r²SCAN-L predicts that Ti3Sn in Pm-3m has a volume of 17.9 Å3/atom. PET-MAD-S 1.6 (machine-learned potential) gives Rb4AlGa3Si2Ge2 in Imm2 a volume of 29.7 Å3/atom. DFT-HSE06 gives Mg2SnSiN4 in I-42m (uniaxial strain ∥ [100]: -4.5%, transverse dimensions constant) a theoretical band-gap energy of 2.99 eV. SCAN predicts that Ti2CO in P-3m1 (lattice fixed to that of Ti2CN) has a density of states within about 0.4 eV of the Fermi energy of 0.468 states/eV per atom.